Relaxed structures from a DFT study of interstitial Zn at the As core of the Frank partial of vacancy type in GaAs (F-43m)

They can include metastable forms and reference structures, such as a clean host or a free molecule. Learned potentials proposed many of the starting structures, and made any amorphous part.

The defect in the dipole's cell (As308Ga308Zn, charge +1, net moment 1 μB), relaxed in r2SCAN:
617
Lattice="21.3215 -21.2769 -1.8854 20.0624 21.2769 1.9412 0 0 16.0337" pbc="T T T"
As 23.972 -11.877 0.047
Ga 26.291 -11.046 0.027
As 26.295 -8.588 0.032
As 19.379 -8.499 0.045
As 12.435 -7.934 0.046
Ga 21.701 -7.755 0.043
Ga 28.539 -7.614 0.011
Ga 14.812 -7.409 0.039
As 33.071 -7.445 0.04
Ga 7.852 -6.667 0.042
As 21.709 -5.31 0.04
As 28.513 -5.207 0.024
As 14.844 -4.982 0.029
Ga 24.011 -4.547 0.035
Ga 17.189 -4.343 0.049
As 7.889 -4.203 0.041
Ga 30.555 -3.88 0.036
Ga 10.256 -3.689 0.043
Ga 3.352 -2.967 0.025
As 24.106 -2.113 0.03
Ga 29.543 -1.698 0.035
Ga 19.558 -1.181 0.049
Ga 26.368 -1.226 0.018
As 3.502 -0.482 0.027
As 37.705 -0.352 0.048
As 19.106 -18.342 0.09
Ga 21.492 -17.58 0.094
As 21.585 -15.117 0.07
Ga 23.942 -14.34 0.059
Ga 16.946 -14.098 0.068
As 17.001 -11.632 0.052
Ga 19.347 -10.949 0.055
Ga 12.426 -10.395 0.054
Ga 35.275 -6.251 0.056
As 35.279 -3.729 0.052
Ga 37.637 -2.847 0.056
As 17.238 -1.923 0.051
As 10.322 -1.226 0.085
Ga 12.711 -0.735 0.146
Ga 8.2 0.126 0.103
Ga 10.97 3.372 0.404
As 12.735 1.626 0.882
Ga 9.512 7.495 1.758
As 7.38 6.147 1.932
As 14.087 7.677 1.922
As 9.564 9.986 1.859
Ga 11.687 11.345 1.923
Ga 27.47 -14.302 2.027
As 27.483 -11.801 2.034
Ga 29.701 -10.644 1.994
As 22.841 -8.586 2.047
As 29.77 -8.175 2.025
Ga 25.152 -7.769 2.036
As 8.962 -7.585 2.05
Ga 31.892 -6.777 2.044
As 25.151 -5.318 2.038
Ga 20.615 -4.461 2.049
Ga 27.41 -4.387 2.026
As 31.887 -4.269 2.042
Ga 13.745 -4.167 2.044
As 4.472 -3.863 2.036
Ga 6.851 -3.217 2.049
Ga 34.052 -2.929 2.048
As 20.695 -2.025 2.043
As 27.728 -1.956 2.029
Ga 23.003 -1.254 2.039
As 34.06 -0.304 2.039
Ga 38.948 0.455 2.047
Ga 31.869 0.994 2.029
As 23.017 1.173 2.048
Ga 25.318 1.952 2.035
As 4.977 2.803 2.023
As 32.155 3.475 2.02
Ga 7.399 3.576 2.048
Ga 34.54 4.03 2.021
As 25.305 4.359 2.024
As 18.532 4.53 2.046
Ga 27.65 4.926 2.02
Ga 20.829 5.305 2.03
As 34.653 6.516 2.006
As 27.729 7.358 2.004
As 20.851 7.742 2.001
Ga 30.107 7.86 2.004
Ga 23.166 8.476 2.001
Ga 16.338 8.591 1.978
As 30.125 10.317 1.993
As 23.186 10.917 1.983
As 16.311 11.033 1.954
Ga 25.526 11.591 1.987
Ga 18.617 11.869 1.968
As 25.552 14.035 1.977
As 18.638 14.325 1.955
Ga 20.977 15.102 1.964
As 21.042 17.562 1.956
As 22.676 -18.408 2.104
Ga 17.934 -17.487 2.09
As 25.123 -15.149 2.066
As 18.062 -15.007 2.074
Ga 20.423 -14.275 2.073
As 20.48 -11.812 2.06
As 13.546 -11.336 2.05
Ga 22.816 -11.044 2.051
Ga 15.902 -10.729 2.061
As 15.927 -8.282 2.052
Ga 18.273 -7.633 2.053
Ga 11.324 -7.024 2.063
As 18.301 -5.196 2.051
As 11.347 -4.563 2.083
As 13.799 -1.765 2.072
Ga 16.152 -1.103 2.076
As 7.024 -0.706 2.104
Ga 4.731 0.305 2.052
As 16.286 1.301 2.08
Ga 18.553 2.102 2.063
Ga 13.957 5.286 2.159
As 11.549 4.727 2.597
As 12.777 1.483 3.377
As 10.826 6.891 3.699
Ga 12.894 8.276 3.913
As 12.894 10.711 3.934
As 15.148 14.253 3.946
As 17.5 17.599 3.948
As 19.967 20.876 3.941
Ga 26.28 -11.045 4.039
As 26.286 -8.586 4.041
As 12.464 -7.974 4.039
Ga 28.519 -7.592 4.021
As 33.074 -7.464 4.045
As 28.502 -5.191 4.033
Ga 24.015 -4.549 4.047
Ga 30.551 -3.877 4.041
As 35.277 -3.734 4.049
Ga 3.331 -2.972 4.031
As 24.107 -2.114 4.05
Ga 29.539 -1.696 4.019
Ga 26.37 -1.231 4.043
Ga 12.689 -0.849 4.048
As 3.446 -0.485 4.021
As 37.701 -0.353 4.047
Ga 1.124 0.397 4.006
As 30.531 0.499 4.039
Ga 35.354 0.516 4.032
Ga 21.891 2.019 4.046
Ga 15.1 2.124 4.004
As 35.616 3.046 4.028
Ga 3.747 3.653 3.998
As 28.734 4.114 4.045
As 21.921 4.452 4.038
Ga 31.123 4.476 4.038
Ga 24.228 5.191 4.044
As 31.212 6.933 4.014
Ga 33.575 7.48 4.009
As 24.278 7.619 4.004
As 17.443 7.784 3.997
Ga 26.617 8.269 3.988
Ga 19.742 8.587 4.005
As 26.642 10.701 3.986
As 19.748 11.032 3.979
Ga 29.016 11.236 3.997
Ga 15.133 11.777 3.955
Ga 22.074 11.788 3.985
As 22.108 14.242 3.974
Ga 24.459 14.945 3.984
Ga 17.466 15.131 3.957
Ga 19.868 18.399 3.955
As 19.101 -18.341 4.099
Ga 21.487 -17.578 4.105
As 21.582 -15.116 4.081
Ga 23.937 -14.338 4.072
Ga 16.947 -14.106 4.08
As 23.964 -11.875 4.059
As 17.003 -11.64 4.069
Ga 19.35 -10.952 4.067
Ga 12.444 -10.42 4.054
As 19.383 -8.501 4.061
Ga 21.706 -7.758 4.055
Ga 14.827 -7.401 4.067
Ga 7.858 -6.662 4.055
Ga 35.274 -6.26 4.059
As 21.714 -5.312 4.055
As 14.862 -4.968 4.066
Ga 17.208 -4.345 4.061
As 7.893 -4.191 4.063
Ga 10.263 -3.681 4.146
Ga 37.633 -2.849 4.061
As 17.297 -1.924 4.056
Ga 19.601 -1.174 4.05
Ga 8.211 0.074 4.15
As 26.395 1.15 4.058
As 19.598 1.258 4.08
As 8.56 2.576 4.088
As 15.172 4.512 4.095
Ga 17.446 5.356 4.058
Ga 11.041 3.01 4.264
As 10.332 -1.251 4.764
Ga 28.611 1.825 4.805
Ga 9.527 7.346 5.805
As 9.596 9.886 5.837
As 7.336 6.144 5.913
Ga 11.687 11.318 5.931
As 27.488 -11.803 6.038
Ga 29.711 -10.662 5.963
As 29.774 -8.185 6.005
Ga 31.89 -6.775 6.039
Ga 27.41 -4.383 6.042
As 31.888 -4.264 6.045
As 4.459 -3.857 6.038
As 27.743 -1.954 6.044
As 13.883 -1.614 6.019
Ga 16.228 -1.045 6.05
As 34.125 -0.334 6.048
Ga 4.64 0.333 6.028
Ga 31.932 0.872 6.039
As 4.941 2.816 6.007
As 32.154 3.41 6.029
Ga 7.355 3.602 6.038
Ga 34.527 4.02 6.03
As 25.337 4.339 6.035
Ga 27.67 5.056 6.028
Ga 20.825 5.297 6.046
As 34.653 6.506 6.016
As 13.985 7.512 5.955
As 27.713 7.452 6.013
As 20.866 7.737 6.003
Ga 30.109 7.874 6.014
Ga 16.252 8.515 5.991
Ga 23.178 8.479 6.006
As 30.135 10.325 6.003
As 23.191 10.919 5.991
As 16.279 10.977 5.966
Ga 25.535 11.575 5.996
Ga 18.591 11.84 5.979
As 25.559 14.027 5.988
As 18.62 14.302 5.965
Ga 20.962 15.088 5.974
As 21.025 17.551 5.964
As 22.679 -18.405 6.113
Ga 17.935 -17.487 6.102
As 25.13 -15.145 6.078
As 18.063 -15.009 6.088
Ga 20.424 -14.276 6.087
Ga 27.482 -14.305 6.059
As 20.481 -11.812 6.074
As 13.549 -11.338 6.066
Ga 22.816 -11.045 6.067
Ga 15.903 -10.728 6.076
As 22.843 -8.587 6.061
As 15.931 -8.279 6.075
Ga 25.153 -7.769 6.05
As 8.974 -7.589 6.057
Ga 18.275 -7.629 6.068
Ga 11.359 -7.115 6.054
As 25.153 -5.318 6.052
As 18.3 -5.192 6.072
As 11.413 -4.686 6.05
Ga 20.613 -4.46 6.063
Ga 13.754 -4.053 6.054
Ga 6.827 -3.187 6.062
Ga 34.069 -2.945 6.054
As 20.683 -2.024 6.069
Ga 22.99 -1.258 6.057
As 6.899 -0.652 6.087
Ga 38.933 0.456 6.057
As 22.93 1.169 6.07
As 16.131 1.359 6.082
Ga 25.214 1.912 6.052
Ga 18.449 2.11 6.064
As 18.526 4.537 6.074
Ga 14.008 5.07 6.146
As 12.038 3.512 6.498
As 10.36 -1.219 7.301
Ga 28.614 1.829 7.276
Ga 12.689 -0.537 7.849
Ga 10.277 -3.65 7.949
As 10.685 6.886 7.859
As 12.873 10.664 7.941
Ga 28.536 -7.611 8.024
As 33.068 -7.447 8.049
As 28.512 -5.204 8.037
As 7.91 -4.177 8.046
Ga 30.554 -3.878 8.049
Ga 3.333 -2.962 8.039
Ga 29.542 -1.697 8.049
Ga 26.368 -1.228 8.043
As 3.441 -0.474 8.035
Ga 8.308 0.178 7.963
Ga 1.121 0.401 8.022
As 30.533 0.499 8.038
As 26.401 1.152 8.038
As 35.617 3.046 8.037
Ga 3.752 3.659 8.009
As 28.735 4.122 8.015
Ga 31.125 4.477 8.018
Ga 24.223 5.188 8.024
As 31.215 6.933 8.016
Ga 33.579 7.479 8.018
As 24.273 7.617 8.016
As 17.463 7.799 7.989
Ga 12.839 8.205 7.957
Ga 26.614 8.266 8.034
Ga 19.759 8.594 7.996
As 26.642 10.698 8.011
As 19.755 11.037 7.984
Ga 29.015 11.232 8.007
Ga 15.112 11.759 7.962
Ga 22.08 11.792 7.991
As 15.138 14.243 7.954
As 22.109 14.245 7.98
Ga 24.459 14.95 7.985
Ga 17.458 15.125 7.965
As 17.492 17.597 7.956
Ga 19.86 18.399 7.964
As 19.954 20.878 7.955
As 19.107 -18.341 8.109
Ga 21.494 -17.578 8.116
As 21.588 -15.116 8.093
Ga 23.946 -14.34 8.089
Ga 16.949 -14.101 8.091
As 23.973 -11.877 8.069
As 17.006 -11.636 8.082
Ga 26.292 -11.047 8.054
Ga 19.351 -10.948 8.079
Ga 12.442 -10.429 8.075
As 26.295 -8.588 8.051
As 19.384 -8.498 8.074
As 12.465 -7.981 8.066
Ga 21.706 -7.755 8.067
Ga 14.816 -7.363 8.069
Ga 7.868 -6.651 8.056
Ga 35.273 -6.255 8.069
As 21.713 -5.309 8.068
As 14.844 -4.915 8.071
Ga 24.014 -4.547 8.057
Ga 17.195 -4.315 8.07
As 35.276 -3.731 8.066
Ga 37.633 -2.848 8.073
As 24.105 -2.113 8.061
As 17.263 -1.891 8.081
Ga 19.574 -1.161 8.075
As 37.702 -0.352 8.07
Ga 35.355 0.516 8.063
As 19.525 1.271 8.095
Ga 21.837 2.019 8.078
Ga 15.039 2.127 8.142
As 8.545 2.823 8.076
As 21.913 4.452 8.055
Ga 17.445 5.379 8.092
As 15.187 4.524 8.172
As 12.634 1.864 8.291
Ga 10.588 4.421 8.26
Ga 9.472 7.584 9.836
As 9.531 10.039 9.9
Ga 11.686 11.345 9.934
Ga 29.685 -10.606 10.038
As 29.761 -8.147 10.047
Ga 11.342 -7.019 10.034
As 11.364 -4.56 9.992
Ga 27.413 -4.389 10.044
Ga 13.714 -3.966 10.041
As 4.484 -3.844 10.039
Ga 6.862 -3.173 10.04
As 27.732 -1.958 10.049
As 13.715 -1.51 9.954
As 7.035 -0.642 9.984
Ga 4.727 0.323 10.003
Ga 31.873 0.993 10.047
As 4.941 2.821 10.032
As 32.158 3.474 10.038
Ga 34.542 4.029 10.041
As 25.301 4.358 10.045
Ga 27.647 4.925 10.039
As 7.355 6.196 9.968
As 34.656 6.514 10.029
As 27.728 7.357 10.022
As 14.105 7.649 9.951
As 20.853 7.742 10.013
Ga 30.107 7.858 10.022
Ga 23.168 8.478 10.016
Ga 16.349 8.589 9.99
As 30.131 10.314 10.012
As 23.191 10.921 9.999
As 16.31 11.029 9.971
Ga 25.532 11.598 10.003
Ga 18.617 11.868 9.984
As 25.564 14.046 9.99
As 18.634 14.322 9.972
Ga 20.973 15.101 9.981
As 21.03 17.561 9.972
As 22.686 -18.407 10.128
Ga 17.938 -17.49 10.111
As 25.133 -15.149 10.1
As 18.065 -15.011 10.095
Ga 20.426 -14.277 10.096
Ga 27.479 -14.298 10.087
As 20.484 -11.814 10.082
As 27.484 -11.793 10.068
As 13.549 -11.335 10.083
Ga 22.819 -11.046 10.075
Ga 15.899 -10.712 10.081
As 22.846 -8.589 10.068
As 15.923 -8.257 10.075
Ga 25.156 -7.771 10.058
As 8.974 -7.57 10.061
Ga 18.27 -7.615 10.074
Ga 31.892 -6.769 10.055
As 25.156 -5.32 10.058
As 18.29 -5.176 10.077
Ga 20.607 -4.451 10.07
As 31.887 -4.264 10.055
Ga 34.053 -2.927 10.063
As 20.677 -2.013 10.079
Ga 22.989 -1.251 10.067
Ga 16.106 -1.033 10.057
As 34.063 -0.303 10.058
Ga 38.948 0.457 10.071
As 22.99 1.176 10.062
Ga 25.299 1.952 10.05
Ga 18.411 2.11 10.112
Ga 7.334 3.631 10.057
As 18.522 4.536 10.098
Ga 20.821 5.304 10.064
As 16.099 1.365 10.185
Ga 13.995 5.257 10.168
As 11.582 4.719 10.582
As 10.32 -1.201 11.464
As 10.864 6.891 11.696
Ga 12.918 8.297 11.931
As 12.896 10.728 11.941
Ga 28.518 -7.583 12.049
Ga 10.253 -3.642 11.98
Ga 3.353 -2.96 12.043
Ga 29.544 -1.697 12.036
Ga 12.681 -0.588 11.995
As 3.503 -0.475 12.027
Ga 8.203 0.127 12.025
Ga 1.162 0.397 12.025
As 35.619 3.047 12.049
Ga 3.756 3.651 12.033
As 31.215 6.935 12.032
Ga 33.578 7.481 12.034
As 24.276 7.621 12.021
As 17.452 7.786 12.013
Ga 26.617 8.273 12.005
Ga 19.749 8.587 12.017
As 26.647 10.707 12.001
As 19.754 11.035 11.994
Ga 29.021 11.247 12.01
Ga 15.137 11.787 11.971
Ga 22.08 11.794 11.999
As 15.149 14.261 11.961
As 22.117 14.25 11.987
Ga 24.468 14.96 11.993
Ga 17.469 15.137 11.974
As 17.5 17.604 11.965
Ga 19.868 18.403 11.975
As 19.966 20.88 11.972
As 19.109 -18.342 12.12
Ga 21.496 -17.583 12.129
As 21.585 -15.12 12.103
Ga 23.94 -14.343 12.099
Ga 16.945 -14.105 12.095
As 23.967 -11.879 12.082
As 17.003 -11.638 12.081
Ga 26.282 -11.045 12.07
Ga 19.348 -10.948 12.082
Ga 12.439 -10.386 12.074
As 26.289 -8.585 12.065
As 19.381 -8.498 12.075
As 12.445 -7.928 12.054
Ga 21.705 -7.756 12.071
As 33.075 -7.445 12.057
Ga 14.802 -7.336 12.062
Ga 7.858 -6.65 12.063
Ga 35.277 -6.249 12.074
As 21.712 -5.31 12.07
As 28.503 -5.186 12.056
As 14.811 -4.883 12.057
Ga 24.015 -4.548 12.063
Ga 17.172 -4.309 12.075
As 7.891 -4.177 12.056
Ga 30.556 -3.877 12.06
As 35.279 -3.727 12.066
Ga 37.637 -2.845 12.08
As 24.105 -2.114 12.067
As 17.208 -1.887 12.073
Ga 19.534 -1.163 12.072
Ga 26.369 -1.232 12.06
As 37.705 -0.35 12.071
As 30.534 0.499 12.055
Ga 35.356 0.517 12.054
As 26.4 1.149 12.062
As 19.549 1.268 12.092
Ga 21.855 2.019 12.056
As 8.531 2.626 12.064
As 28.737 4.117 12.061
As 21.915 4.452 12.066
Ga 31.125 4.478 12.054
Ga 24.224 5.192 12.065
Ga 17.39 5.353 12.096
Ga 14.898 2.132 12.218
As 15.099 4.523 12.177
Ga 10.975 3.149 12.361
Ga 28.614 1.828 12.815
As 12.663 1.57 13.052
Zn 10.437 -1.115 13.801
Ga 9.602 7.372 13.846
As 9.604 9.914 13.853
Ga 11.687 11.343 13.939
Ga 29.724 -10.662 13.984
As 29.777 -8.186 14.029
As 11.35 -4.567 14.037
Ga 4.724 0.312 14.045
As 4.979 2.806 14.04
As 32.154 3.411 14.046
Ga 34.527 4.021 14.049
As 25.344 4.34 14.049
Ga 27.675 5.061 14.043
As 7.398 6.136 13.951
As 34.652 6.509 14.039
As 27.715 7.457 14.029
As 14.065 7.642 13.972
As 20.862 7.738 14.023
Ga 30.111 7.883 14.029
Ga 23.176 8.481 14.024
Ga 16.312 8.58 14.005
As 30.136 10.336 14.018
As 23.191 10.921 14.007
As 16.307 11.027 13.982
Ga 25.536 11.58 14.01
Ga 18.614 11.867 13.993
As 25.561 14.033 13.998
As 18.637 14.324 13.981
Ga 20.977 15.104 13.988
As 21.044 17.564 13.979
As 22.698 -18.41 14.136
Ga 17.934 -17.489 14.118
As 25.145 -15.156 14.096
As 18.061 -15.009 14.102
Ga 20.421 -14.276 14.101
Ga 27.502 -14.323 14.069
As 20.479 -11.813 14.088
As 27.5 -11.814 14.059
As 13.54 -11.318 14.083
Ga 22.813 -11.043 14.082
Ga 15.896 -10.718 14.077
As 22.843 -8.586 14.075
As 15.917 -8.267 14.058
Ga 25.152 -7.765 14.067
As 8.966 -7.575 14.07
Ga 18.264 -7.625 14.075
Ga 11.333 -7.022 14.059
Ga 31.893 -6.777 14.061
As 25.154 -5.315 14.067
As 18.284 -5.188 14.07
Ga 20.6 -4.46 14.07
Ga 27.411 -4.38 14.063
As 31.89 -4.266 14.065
Ga 13.723 -4.036 14.096
As 4.476 -3.855 14.052
Ga 6.85 -3.195 14.071
Ga 34.07 -2.946 14.073
As 20.66 -2.025 14.069
As 27.747 -1.953 14.061
As 13.737 -1.605 14.083
Ga 22.973 -1.259 14.065
Ga 16.113 -1.052 14.098
As 7.017 -0.675 14.078
As 34.124 -0.335 14.066
Ga 38.952 0.455 14.077
Ga 31.933 0.872 14.056
As 22.94 1.168 14.06
Ga 25.222 1.912 14.053
Ga 18.459 2.101 14.117
Ga 7.403 3.582 14.058
As 18.503 4.532 14.099
Ga 20.806 5.298 14.067
As 16.148 1.354 14.169
Ga 13.886 5.231 14.168
As 11.504 4.599 14.418
Ga 28.614 1.829 15.286
As 10.871 6.89 15.834
Ga 12.864 8.326 15.942
Ga 1.163 0.395 16.041
As 26.401 1.154 16.047
Ga 3.776 3.644 16.034
As 28.737 4.122 16.03
Ga 31.126 4.479 16.034
Ga 24.229 5.192 16.035
As 31.214 6.937 16.031
Ga 33.574 7.493 16.035
As 24.275 7.621 16.033
As 17.458 7.796 16.013
Ga 26.616 8.272 16.05
Ga 19.755 8.59 16.019
As 26.642 10.704 16.026
As 12.898 10.753 15.955
As 19.755 11.037 16.001
Ga 29.015 11.244 16.021
Ga 15.137 11.803 15.978
Ga 22.08 11.793 16.008
As 22.114 14.247 15.996
As 15.152 14.276 15.971
Ga 24.464 14.951 16
Ga 17.473 15.144 15.982
As 17.506 17.61 15.973
Ga 19.878 18.406 15.981
As 19.985 20.882 15.974
As 30.532 0.5 16.054
Ga 35.355 0.515 16.078
As 19.607 1.25 16.089
Ga 21.897 2.015 16.083
As 8.563 2.628 16.113
As 35.617 3.045 16.054
As 21.923 4.449 16.062
Ga 17.385 5.368 16.097
Ga 15.073 2.164 16.216
As 15.086 4.554 16.163
